Relaxed structures from a DFT study of interstitial H near the interface of Hf0.5Zr0.5O2/SiO2 on Si(001)

They can include metastable forms and reference structures, such as a clean host or a free molecule. Learned potentials proposed many of the starting structures, and made any amorphous part.

A periodic cell (H5Hf17O130Si122Zr16, charge +1), relaxed in r2SCAN:
290
Lattice="10.8885 0 0 0 10.8885 0 1.0861 -0.355 38.0228" pbc="T T T"
O 2.864 2.739 0.113
O 8.336 8.117 0.179
Si 4.04 3.867 0.284
Si 9.469 9.283 0.267
Si 1.606 1.74 0.412
Si 2.023 7.067 0.392
Si 4.124 9.398 0.411
Si 7.221 6.978 0.506
Si 7.526 1.811 0.574
Si 9.201 3.59 0.596
Si 0.26 8.17 1.544
Si 2.849 0.064 1.606
Si 5.689 2.8 1.649
Si 8.501 0.035 1.719
Si 3.049 5.476 1.724
Si 5.654 8.21 1.741
Si 0.123 2.781 1.846
Si 8.338 5.396 1.798
Si 4.292 1.393 2.972
Si 9.81 6.81 2.999
Si 1.554 9.549 2.998
Si 7.055 9.587 3.049
Si 1.582 4.171 3.071
Si 4.368 6.819 3.129
Si 9.809 1.311 3.192
Si 6.951 4.118 3.156
Si 5.653 0.046 4.383
Si 8.375 2.723 4.439
Si 2.954 2.755 4.376
Si 0.241 5.509 4.442
Si 2.939 8.207 4.385
Si 8.43 8.184 4.37
Si 0.285 -0.031 4.492
Si 5.676 5.485 4.532
Si 1.635 1.39 5.79
Si 7.008 1.381 5.783
Si 4.282 4.1 5.799
Si 9.76 4.11 5.775
Si 1.597 6.864 5.784
Si 7.086 6.854 5.806
Si 9.764 9.517 5.794
Si 4.311 9.561 5.764
Si 8.393 0.018 7.113
Si 0.244 2.749 7.132
Si 5.668 2.753 7.139
Si 2.944 5.491 7.133
Si 5.692 8.211 7.138
Si 2.981 0.038 7.163
Si 8.424 5.47 7.166
Si 0.237 8.182 7.165
Si 4.346 1.403 8.524
Si 9.749 1.381 8.478
Si 1.597 4.135 8.49
Si 7.034 4.103 8.504
Si 4.327 6.829 8.494
Si 9.777 6.831 8.539
Si 1.601 9.55 8.506
Si 7.06 9.567 8.503
Si 11.09 0.005 9.838
Si 2.986 2.806 9.842
Si 5.73 0.051 9.864
Si 8.387 2.729 9.859
Si 5.683 5.469 9.866
Si 11.138 5.467 9.881
Si 2.985 8.2 9.861
Si 8.403 8.204 9.882
Si 1.594 1.406 11.088
Si 9.735 4.108 11.197
Si 1.618 6.841 11.224
Si 7.027 6.842 11.225
Si 4.39 9.565 11.192
Si 7.065 1.376 11.29
Si 4.352 4.127 11.276
Si 9.74 9.563 11.279
Si 3.003 0.105 12.407
Si 11.104 2.688 12.459
Si 3 5.535 12.611
Si 8.394 5.49 12.566
Si 5.722 8.224 12.625
Si 11.147 8.199 12.588
Si 8.366 -0.011 12.715
Si 5.716 2.747 12.655
Si 1.581 4.064 13.749
Si 1.704 9.631 13.76
Si 4.322 1.326 13.933
Si 9.771 6.843 13.945
Si 9.818 1.359 13.954
Si 7.074 4.139 14.003
Si 4.291 6.962 14.025
Si 7.041 9.505 14.175
Si 2.677 2.518 15.087
Si 10.98 5.218 15.089
Si 0.592 0.212 15.174
Si 8.77 3.01 15.22
Si 5.908 5.794 15.231
Si 3.312 8.795 15.238
Si 5.129 10.421 15.257
Si 8.277 7.863 15.485
O 1.612 1.404 15.644
O 9.884 4.129 15.719
O 7.096 6.776 15.787
H 0.871 5.86 16.172
O 3.154 3.276 16.448
O 8.212 2.266 16.574
O 5.114 5.352 16.585
O 11.223 10.278 16.581
H 5.397 -0.025 16.658
O 2.512 8.671 16.71
O 8.943 8.114 16.987
Si 1.321 9.412 17.548
Si 2.689 3.443 17.977
O 6.577 3.692 17.986
Si 5.375 4.773 18.048
Si 7.938 2.821 18.064
O 1.163 4.036 18.07
O 10.12 5.978 18.055
Si 9.828 7.564 18.236
O 11.249 8.339 18.298
O 9.339 3.524 18.547
O 3.909 4.325 18.623
O 2.786 2.024 18.745
Si 10.611 4.551 18.652
O 2.039 10.346 18.674
O 7.516 1.65 19.077
O 6.019 5.875 19.066
Si 2.119 0.807 19.558
O 9.028 7.769 19.678
O 0.607 1.312 19.901
O 6.668 10.203 19.991
O 10.889 4.775 20.241
Si 7.585 0.635 20.308
O 9.168 0.26 20.457
Si 6.517 5.413 20.537
O 7.989 4.809 20.826
O 2.946 0.594 20.934
H 3.719 3.003 20.917
Si 10.428 1.052 21.058
O 5.505 4.291 21.09
Si 9.215 8.044 21.268
Hf 6.019 8.923 21.302
O 6.443 6.831 21.362
O 10.436 8.97 21.58
O 7.167 1.232 21.748
Zr 9.753 4.518 21.751
O 10.027 2.439 21.884
O 3.614 3.071 21.878
O 3.58 5.729 21.903
O 4.214 8.277 22.036
O 7.872 8.673 22.08
O 9.357 6.662 22.184
O 1.646 7.628 22.194
O 11.103 0.314 22.345
Si 4.521 4.459 22.41
Si 3.122 7.15 22.464
O 5.394 10.357 22.629
Hf 3.273 1.049 22.834
Zr 0.758 9.23 23.117
O 11.171 4.77 23.282
Zr 7.458 6.649 23.277
O 2.626 9.996 23.318
O 5.968 5.043 23.382
O 1.726 2.093 23.515
Hf 6.665 0.824 23.632
O 5.033 1.962 23.695
Hf 10.54 1.598 23.927
O 8.578 4.922 23.944
O 3.755 4.379 23.983
O 8.506 1.941 24.108
O 5.865 7.599 24.136
O 3.34 7.17 24.156
Zr 4.459 9.202 24.18
Hf 1.798 3.96 24.437
Zr 10.294 6.13 24.714
O 11.445 7.872 24.696
O 10.729 -0.181 24.785
O 8.633 7.496 24.776
O 6.232 10.13 24.959
O 3.682 0.401 25.106
Zr 7.572 3.522 25.144
Hf 4.983 5.899 25.055
O 11.031 2.979 25.37
O 1.246 5.549 25.593
O 6.628 1.633 25.659
Zr 4.532 2.217 25.814
O 5.659 4.015 25.848
O 2.673 3 26.067
Hf 2.11 7.347 26.082
O 3.696 8.778 26.093
O 6.688 6.201 26.267
O 3.693 5.975 26.55
O 9.668 5.981 26.587
O 8.613 9.75 26.56
Hf 8.258 7.587 26.801
Hf 10.514 10.444 26.829
O 1.243 9.106 26.936
Zr 6.805 10.625 26.863
O 1.452 0.754 26.959
O 8.016 3.705 27.004
Zr 3.019 10.468 27.003
O 9.921 1.448 27.193
Hf 0.909 2.672 27.32
O 4.732 0.825 27.405
O 6.516 8.734 27.614
Zr 6.478 4.895 27.935
O 1.908 6.895 28.134
O 9.933 7.882 28.063
O 7.298 1.098 28.303
O 4.914 3.556 28.345
O 10.366 3.931 28.28
Hf 8.879 2.481 28.538
O 2.218 3.754 28.462
Zr 3.309 5.465 28.593
O 7.961 6.178 28.581
Hf 9.895 5.857 28.824
O 5.198 6.345 28.881
O 10.574 10.311 28.937
O 2.728 9.707 28.97
Zr 11.665 8.504 29.07
Zr 5.605 1.858 29.28
O 0.884 1.845 29.439
O 7.262 3.461 29.486
Hf 5.771 8.281 29.468
O 5.408 10.41 29.692
O 3.724 1.469 29.957
O 11.02 6.906 30.186
Hf 2.335 2.916 30.337
O 9.245 1.873 30.408
O 2.971 5.038 30.49
O 7.362 8.154 30.478
Hf 3.616 10.324 30.6
Zr 10.862 0.449 30.7
O 9.495 4.681 30.799
O 4.391 8.421 30.949
O 11.741 9.337 30.992
O 5.788 2.534 31.324
Zr 7.873 3.252 31.533
O 1.951 0.849 31.679
O 1 3.686 31.708
Si 10.527 4.503 32.024
Si 7.677 8.388 32.048
O 3.429 3.306 32.219
O 7.042 4.963 32.169
O 2.366 7.187 32.337
O 9.139 7.833 32.314
Hf 11.128 7.845 32.261
O 9.838 0.092 32.397
O 7.427 9.943 32.385
Si 4.801 2.574 32.627
Zr 2.476 5.155 32.595
O 7.735 1.683 32.72
O 11.183 5.8 32.717
O 3.19 9.812 32.748
O 6.46 7.597 32.874
Si 8.355 0.231 33.031
O 4.276 1.065 32.965
Si 2.748 0.454 33.074
O 9.713 3.586 33.128
O 4.701 5.931 33.072
Hf 4.03 7.929 33.051
Si 6.348 5.943 33.22
O 5.432 3.303 33.935
O 11.182 8.714 34.024
O 1.928 0.761 34.392
O 2.4 5.215 34.541
O 8.204 0.049 34.646
O 7.174 5.833 34.614
Si 9.961 3.428 34.8
O 3.378 7.631 34.896
O 11.491 2.866 35.112
O 8.764 2.496 35.312
O 9.626 4.906 35.346
O 9.244 7.467 35.324
O 3.469 2.547 35.389
Si 1.944 1.948 35.519
Si 5.097 2.804 35.476
Si 10.732 8.152 35.468
O 6.175 1.572 35.627
Si 8.482 6.057 35.574
Si 2.418 6.477 35.563
Si 7.785 1.239 35.664
O 11.798 6.993 35.839
O 5.432 3.833 36.691
O 10.796 9.253 36.682
O 1.864 1.276 36.986
O 2.871 5.913 37.008
O 7.879 5.99 37.074
O 8.163 0.794 37.154
H 5.857 9.609 37.218
H 10.762 3.648 37.28
O 4.129 7.904 37.951

A periodic cell (H5Hf17O130Si122Zr16, net moment 1 μB), relaxed in r2SCAN:
290
Lattice="10.8885 0 0 0 10.8885 0 1.0861 -0.355 38.0228" pbc="T T T"
O 2.857 2.739 0.139
O 8.322 8.122 0.196
Si 4.036 3.865 0.285
Si 9.465 9.279 0.261
Si 1.596 1.74 0.414
Si 2.011 7.059 0.38
Si 4.111 9.398 0.418
Si 7.208 6.977 0.497
Si 7.515 1.808 0.568
Si 9.188 3.588 0.601
Si 0.247 8.159 1.541
Si 2.833 0.062 1.613
Si 8.49 0.03 1.714
Si 5.679 2.792 1.651
Si 3.035 5.472 1.722
Si 5.64 8.204 1.742
Si 8.317 5.393 1.798
Si 0.107 2.774 1.851
Si 4.277 1.389 2.976
Si 9.792 6.805 2.998
Si 1.536 9.541 2.999
Si 7.04 9.583 3.047
Si 1.566 4.167 3.071
Si 4.349 6.814 3.13
Si 9.79 1.305 3.194
Si 6.933 4.113 3.159
Si 5.635 0.037 4.385
Si 2.934 2.749 4.378
Si 8.354 2.716 4.442
Si 0.221 5.5 4.442
Si 2.918 8.199 4.388
Si 8.41 8.177 4.37
Si 0.263 -0.041 4.495
Si 5.652 5.477 4.536
Si 1.612 1.382 5.792
Si 6.986 1.373 5.785
Si 4.257 4.091 5.805
Si 9.739 4.102 5.778
Si 7.064 6.847 5.808
Si 1.574 6.856 5.786
Si 9.74 9.509 5.798
Si 4.29 9.553 5.766
Si 8.367 0.007 7.119
Si 0.219 2.739 7.137
Si 5.642 2.74 7.143
Si 2.915 5.482 7.14
Si 5.667 8.201 7.142
Si 2.956 0.028 7.165
Si 8.398 5.46 7.168
Si 0.21 8.17 7.168
Si 4.319 1.39 8.531
Si 9.721 1.371 8.483
Si 1.566 4.125 8.499
Si 7.004 4.093 8.505
Si 4.299 6.819 8.499
Si 9.749 6.818 8.544
Si 1.575 9.539 8.506
Si 7.032 9.557 8.511
Si 11.061 -0.01 9.839
Si 2.959 2.795 9.846
Si 5.698 0.035 9.877
Si 8.352 2.717 9.861
Si 5.653 5.456 9.871
Si 11.102 5.453 9.894
Si 2.955 8.189 9.865
Si 8.372 8.188 9.887
Si 1.566 1.391 11.085
Si 9.688 4.094 11.208
Si 1.589 6.83 11.229
Si 6.993 6.826 11.235
Si 4.357 9.546 11.208
Si 7.031 1.369 11.298
Si 4.322 4.115 11.284
Si 9.71 9.548 11.278
Si 2.97 0.095 12.415
Si 11.065 2.666 12.449
Si 2.969 5.524 12.619
Si 8.343 5.471 12.589
Si 5.683 8.192 12.644
Si 11.113 8.184 12.592
Si 8.333 -0.027 12.71
Si 5.682 2.739 12.671
Si 1.535 4.05 13.729
Si 1.672 9.617 13.761
Si 4.283 1.32 13.946
Si 9.787 1.337 13.945
Si 9.736 6.826 13.948
Si 7.017 4.131 14.046
Si 4.257 6.928 14.063
Si 7.003 9.493 14.17
Si 2.629 2.524 15.084
Si 10.944 5.196 15.089
Si 0.56 0.194 15.181
Si 8.733 2.982 15.209
Si 3.28 8.782 15.238
Si 5.851 5.775 15.331
Si 5.096 10.41 15.259
Si 8.241 7.858 15.475
O 1.571 1.399 15.629
O 9.851 4.097 15.699
O 7.061 6.775 15.786
H 0.848 5.827 16.168
O 3.067 3.331 16.426
O 8.179 2.21 16.54
O 11.199 10.256 16.58
H 5.371 -0.044 16.659
O 5.108 5.419 16.738
O 2.489 8.658 16.703
O 8.91 8.123 16.961
Si 1.284 9.37 17.552
O 6.48 3.578 17.922
Si 7.864 2.744 18.035
Si 2.588 3.395 17.971
O 10.023 5.936 17.988
O 1.066 3.999 18.073
Si 5.308 4.669 18.147
Si 9.781 7.526 18.204
O 11.224 8.258 18.242
O 9.229 3.499 18.526
O 2.657 1.915 18.595
Si 10.505 4.524 18.645
O 3.822 4.223 18.656
O 1.967 10.272 18.708
O 7.465 1.53 18.997
O 5.927 5.607 19.314
Si 2.048 0.77 19.544
O 8.998 7.761 19.634
O 11.431 1.275 19.905
O 6.638 10.113 20.004
H 5.009 1.859 20.12
O 10.751 4.788 20.214
Si 7.521 0.574 20.286
O 9.112 0.257 20.467
Si 6.385 5.241 20.826
O 2.897 0.59 20.902
Si 10.371 1.04 21.078
O 7.839 4.599 21.086
Si 9.21 8.034 21.226
Hf 5.999 8.84 21.345
O 5.307 4.196 21.48
O 6.374 6.715 21.524
O 10.409 8.982 21.548
O 7.09 1.241 21.686
O 3.274 5.778 21.708
Zr 9.741 4.499 21.829
O 10.026 2.434 21.905
O 4.147 8.262 21.936
O 9.351 6.638 22.099
O 7.876 8.629 22.053
O 2.876 3.16 22.195
Si 3.91 4.385 22.236
O 1.554 7.69 22.197
O 11.017 0.302 22.373
Si 3.026 7.199 22.42
O 5.393 10.317 22.611
Hf 3.164 1.062 22.805
Zr 0.688 9.244 23.146
O 11.319 4.815 23.173
O 2.577 9.991 23.317
Zr 7.602 6.672 23.367
Hf 6.59 0.88 23.578
O 4.908 1.973 23.618
O 1.605 1.832 23.764
O 3.854 4.611 23.896
O 6.476 5.044 23.855
Hf 10.442 1.567 23.98
O 8.421 1.994 24.038
O 8.874 4.895 23.962
O 3.349 7.215 24.093
O 5.885 7.642 24.09
Hf 1.861 3.841 24.213
Zr 4.436 9.224 24.17
O 11.485 7.848 24.723
Zr 10.444 6.037 24.787
O 8.741 7.482 24.84
O 10.631 10.653 24.794
O 6.263 10.17 24.923
Hf 5.047 5.952 25.028
O 3.726 0.343 25.113
Zr 7.528 3.64 25.065
O 11 3.095 25.298
O 1.408 5.487 25.51
O 6.591 1.698 25.588
Zr 4.55 2.23 25.79
O 2.707 3.031 25.954
O 5.599 4.05 25.971
Hf 2.158 7.331 26.068
O 3.717 8.776 26.09
O 6.717 6.29 26.363
O 3.779 6.056 26.567
O 8.633 9.759 26.59
O 9.794 6.004 26.666
Zr 6.831 -0.24 26.812
Hf 8.311 7.596 26.845
Hf 10.536 10.454 26.842
O 1.466 0.799 26.919
O 1.273 9.132 26.932
O 8.006 3.759 26.971
Zr 3.031 10.484 26.972
O 9.939 1.483 27.113
Hf 0.928 2.736 27.204
O 4.725 0.886 27.407
O 6.522 8.802 27.626
Zr 6.5 4.934 27.944
O 1.891 6.877 28.106
O 9.961 7.929 28.115
O 7.296 1.142 28.247
O 10.398 3.933 28.268
O 2.244 3.764 28.393
Hf 8.885 2.517 28.463
O 4.906 3.65 28.479
Zr 3.355 5.476 28.559
O 8.026 6.184 28.612
Hf 9.958 5.869 28.832
O 5.213 6.405 28.923
O 10.609 10.344 28.936
O 2.775 9.709 28.957
Zr 11.712 8.521 29.061
Zr 5.614 1.884 29.271
O 0.905 1.872 29.432
O 7.294 3.475 29.475
Hf 5.778 8.332 29.463
O 5.417 10.47 29.721
O 3.73 1.5 29.96
O 11.074 6.933 30.208
Hf 2.35 2.956 30.283
O 9.251 1.885 30.357
O 2.912 5.091 30.455
O 7.383 8.199 30.461
Hf 3.615 10.362 30.598
Zr 10.883 0.494 30.673
O 9.542 4.685 30.808
O 4.418 8.471 30.975
O 0.902 9.367 30.983
O 5.833 2.524 31.328
Zr 7.914 3.258 31.492
O 1.972 0.868 31.685
O 1.039 3.688 31.723
Si 10.57 4.513 32.033
Si 7.709 8.418 32.027
O 3.485 3.36 32.163
O 7.075 4.969 32.158
Hf 11.162 7.868 32.232
O 2.394 7.219 32.341
O 9.171 7.862 32.296
O 9.877 0.124 32.394
O 7.462 9.97 32.385
Si 4.828 2.603 32.609
Zr 2.509 5.181 32.56
O 7.785 1.717 32.73
O 11.218 5.819 32.716
O 3.216 9.843 32.777
O 6.502 7.617 32.861
Si 8.396 0.258 33.021
O 4.279 1.116 32.992
O 4.733 5.96 33.049
Hf 4.059 7.961 33.039
Si 2.76 0.482 33.077
O 9.755 3.603 33.144
Si 6.38 5.963 33.191
O 5.437 3.334 33.935
O 11.201 8.728 34.019
O 1.933 0.785 34.397
O 2.432 5.223 34.522
O 8.236 0.07 34.641
O 7.192 5.848 34.6
Si 9.981 3.447 34.804
O 3.412 7.641 34.902
O 11.507 2.89 35.144
O 8.788 2.517 35.334
O 9.261 7.478 35.331
O 3.482 2.56 35.413
O 9.641 4.921 35.364
Si 1.955 1.965 35.522
Si 5.108 2.818 35.464
Si 2.443 6.483 35.539
Si 10.755 8.156 35.452
Si 7.803 1.257 35.65
O 6.193 1.592 35.618
Si 8.492 6.07 35.562
O 11.824 7.003 35.834
O 5.436 3.831 36.702
O 10.804 9.247 36.686
O 1.866 1.281 36.99
O 2.879 5.91 36.997
O 8.158 0.801 37.149
O 7.875 6.003 37.063
H 5.846 9.614 37.23
H 10.76 3.655 37.294
O 4.114 7.908 37.965

A periodic cell (H5Hf17O130Si122Zr16, net moment 1 μB), relaxed in r2SCAN:
290
Lattice="10.8885 0 0 0 10.8885 0 1.0861 -0.355 38.0228" pbc="T T T"
O 2.859 2.758 0.14
O 8.324 8.141 0.201
Si 4.036 3.887 0.279
Si 9.464 9.3 0.261
Si 1.597 1.759 0.409
Si 2.012 7.08 0.383
Si 4.115 9.417 0.418
Si 7.209 6.996 0.495
Si 7.515 1.827 0.567
Si 9.191 3.605 0.6
Si 0.248 8.18 1.541
Si 2.835 0.081 1.61
Si 5.679 2.813 1.648
Si 8.49 0.049 1.714
Si 3.037 5.49 1.722
Si 5.642 8.221 1.744
Si 0.11 2.79 1.85
Si 8.319 5.411 1.794
Si 4.28 1.407 2.972
Si 9.794 6.822 2.995
Si 1.539 9.56 2.997
Si 7.043 9.599 3.047
Si 1.569 4.183 3.07
Si 4.352 6.83 3.13
Si 9.793 1.322 3.193
Si 6.936 4.131 3.155
Si 5.637 0.054 4.382
Si 8.357 2.733 4.438
Si 2.938 2.764 4.376
Si 0.223 5.516 4.439
Si 2.921 8.216 4.385
Si 8.413 8.192 4.369
Si 0.266 -0.025 4.493
Si 5.656 5.492 4.535
Si 1.617 1.397 5.79
Si 6.99 1.389 5.781
Si 4.263 4.105 5.803
Si 9.742 4.117 5.774
Si 1.577 6.871 5.783
Si 7.068 6.861 5.806
Si 9.745 9.523 5.796
Si 4.294 9.568 5.763
Si 8.371 0.023 7.113
Si 0.222 2.753 7.131
Si 5.647 2.752 7.143
Si 2.92 5.496 7.134
Si 5.67 8.215 7.138
Si 2.96 0.041 7.163
Si 8.403 5.474 7.166
Si 0.215 8.184 7.167
Si 4.324 1.4 8.53
Si 9.727 1.385 8.478
Si 1.572 4.138 8.492
Si 7.011 4.105 8.503
Si 4.303 6.833 8.494
Si 9.755 6.83 8.542
Si 1.58 9.551 8.506
Si 7.036 9.573 8.503
Si 11.066 0.005 9.836
Si 2.963 2.806 9.84
Si 5.7 0.041 9.877
Si 8.36 2.728 9.858
Si 5.656 5.469 9.864
Si 11.113 5.464 9.889
Si 2.959 8.199 9.866
Si 8.377 8.207 9.876
Si 1.575 1.402 11.084
Si 9.704 4.102 11.201
Si 1.597 6.837 11.232
Si 6.995 6.848 11.218
Si 4.361 9.55 11.214
Si 7.036 1.376 11.291
Si 4.323 4.127 11.276
Si 9.715 9.561 11.272
Si 2.974 0.104 12.418
Si 11.081 2.677 12.453
Si 2.978 5.531 12.625
Si 8.356 5.497 12.556
Si 11.118 8.197 12.584
Si 8.337 -0.019 12.706
Si 5.681 2.745 12.655
Si 5.685 8.191 12.652
Si 1.551 4.058 13.744
Si 1.676 9.621 13.763
Si 4.29 1.331 13.946
Si 9.796 1.341 13.94
Si 9.736 6.841 13.934
Si 7.025 4.16 13.989
Si 4.266 6.922 14.086
Si 7.007 9.499 14.166
Si 2.636 2.521 15.101
Si 8.733 3.022 15.145
Si 10.949 5.218 15.078
Si 0.56 0.19 15.188
Si 3.286 8.786 15.242
Si 5.873 5.754 15.337
Si 5.101 10.417 15.255
Si 8.238 7.862 15.468
O 1.571 1.396 15.625
O 9.849 4.119 15.673
O 7.063 6.776 15.797
H 0.839 5.857 16.162
O 8.101 2.285 16.457
O 3.075 3.277 16.471
O 11.21 10.262 16.596
H 5.376 -0.038 16.656
O 5.188 5.305 16.749
O 2.499 8.663 16.709
O 8.916 8.135 16.948
Si 1.295 9.371 17.566
Si 7.873 2.716 17.989
Si 2.555 3.374 18.002
O 1.046 4.013 18.045
O 10.005 5.934 17.972
O 6.427 3.437 18.097
Si 5.301 4.602 18.189
Si 9.782 7.525 18.189
O 11.227 8.249 18.235
O 9.216 3.491 18.479
Si 10.487 4.523 18.63
O 2.544 1.924 18.684
O 3.799 4.199 18.68
O 1.985 10.256 18.729
O 7.634 1.368 18.835
O 5.923 5.56 19.34
Si 1.982 0.734 19.614
O 8.989 7.755 19.614
O 11.299 1.097 19.923
O 6.595 10.091 19.983
Si 7.458 0.547 20.181
O 10.731 4.763 20.198
O 8.927 0.27 20.783
Si 6.41 5.176 20.845
O 2.825 0.606 20.974
O 7.85 4.506 21.09
Si 10.317 0.998 21.179
Si 9.233 8 21.209
H 6.306 2.293 21.268
Hf 6.013 8.754 21.325
O 6.781 1.457 21.42
O 5.337 4.079 21.482
O 6.383 6.641 21.547
O 10.445 8.942 21.5
O 3.379 5.732 21.761
O 10.064 2.433 21.941
Zr 9.79 4.486 21.864
O 4.159 8.239 21.933
O 7.896 8.583 22.026
O 9.357 6.604 22.078
O 2.871 3.139 22.232
O 1.576 7.623 22.189
Si 3.951 4.317 22.295
Si 3.053 7.157 22.435
O 10.954 0.249 22.456
O 5.576 10.213 22.604
Hf 3.128 1.079 22.915
Zr 0.7 9.187 23.141
O 11.343 4.808 23.192
O 2.573 9.937 23.294
Zr 7.626 6.657 23.392
O 5.031 1.926 23.48
Hf 6.629 0.808 23.66
O 1.517 1.82 23.795
O 8.377 1.936 23.934
O 6.48 5.027 23.862
O 3.91 4.519 23.961
O 8.879 4.877 23.971
Hf 10.413 1.527 24.075
O 3.373 7.181 24.1
O 5.904 7.629 24.083
Zr 4.437 9.207 24.151
Hf 1.865 3.795 24.278
O 11.495 7.818 24.715
Zr 10.458 6.002 24.825
O 8.762 7.481 24.844
O 10.606 10.604 24.84
O 3.697 0.362 24.999
O 6.2 10.165 24.982
Zr 7.501 3.617 25.066
Hf 5.063 5.955 25.056
O 10.943 3.116 25.336
O 1.422 5.488 25.539
O 6.574 1.687 25.552
Zr 4.463 2.293 25.619
O 5.614 4.074 26.017
O 2.624 3.056 26.062
Hf 2.161 7.342 26.088
O 3.705 8.805 26.062
O 6.72 6.315 26.358
O 3.792 6.084 26.59
O 8.561 9.787 26.611
O 9.799 6.016 26.694
Zr 6.714 -0.237 26.89
O 1.411 0.799 26.915
Hf 8.298 7.629 26.851
O 1.254 9.135 26.929
Hf 10.481 10.424 26.879
Zr 3.011 10.539 26.928
O 8.005 3.769 26.953
O 9.891 1.472 27.107
Hf 0.899 2.742 27.257
O 4.702 0.887 27.354
O 6.499 8.773 27.641
Zr 6.488 4.953 27.943
O 1.891 6.899 28.122
O 9.956 7.979 28.097
O 7.256 1.167 28.257
O 10.356 3.944 28.293
Hf 8.856 2.522 28.457
O 4.86 3.724 28.528
O 2.183 3.818 28.451
Zr 3.354 5.489 28.585
O 8.016 6.217 28.608
Hf 9.941 5.89 28.837
O 5.217 6.417 28.939
O 2.752 9.746 28.924
O 10.592 10.361 28.967
Zr 0.83 8.543 29.06
Zr 5.561 1.934 29.226
O 0.895 1.886 29.433
O 7.274 3.504 29.456
Hf 5.772 8.332 29.482
O 5.389 10.465 29.675
O 3.709 1.517 29.95
O 11.052 6.967 30.209
Hf 2.334 2.978 30.305
O 9.234 1.909 30.357
O 2.917 5.126 30.487
O 7.386 8.223 30.471
Hf 3.594 10.371 30.57
Zr 10.874 0.516 30.684
O 9.521 4.713 30.819
O 4.392 8.484 30.973
O 0.925 9.391 30.988
O 5.815 2.546 31.309
Zr 7.891 3.277 31.478
O 1.965 0.899 31.686
O 1.02 3.713 31.73
Si 10.551 4.54 32.041
Si 7.703 8.444 32.037
O 3.47 3.377 32.177
O 7.059 4.988 32.156
Hf 11.158 7.896 32.232
O 9.167 7.897 32.313
O 9.86 0.143 32.397
O 2.381 7.242 32.358
O 7.442 9.995 32.392
Si 4.823 2.623 32.602
Zr 2.496 5.203 32.571
O 7.769 1.744 32.73
O 11.205 5.846 32.72
O 3.211 9.867 32.772
O 6.494 7.639 32.864
Si 8.378 0.284 33.022
O 4.28 1.136 32.993
Hf 4.048 7.986 33.044
Si 2.762 0.506 33.072
O 4.724 5.984 33.06
O 9.743 3.626 33.153
Si 6.371 5.985 33.192
O 5.436 3.353 33.929
O 11.201 8.751 34.023
O 1.935 0.808 34.393
O 2.422 5.246 34.535
O 8.226 0.096 34.643
O 7.192 5.868 34.598
Si 9.976 3.469 34.808
O 3.406 7.667 34.91
O 11.502 2.909 35.146
O 8.783 2.541 35.345
O 9.259 7.501 35.335
O 3.478 2.586 35.414
O 9.64 4.943 35.373
Si 1.953 1.986 35.518
Si 5.104 2.843 35.458
Si 2.438 6.509 35.546
Si 10.752 8.18 35.453
O 6.187 1.616 35.624
Si 8.49 6.092 35.561
Si 7.797 1.281 35.653
O 11.82 7.03 35.847
O 5.432 3.856 36.698
O 10.798 9.274 36.688
O 1.866 1.301 36.987
O 2.876 5.932 37.003
O 7.87 6.027 37.063
O 8.152 0.818 37.151
H 5.852 9.63 37.23
H 10.766 3.672 37.295
O 4.118 7.926 37.97
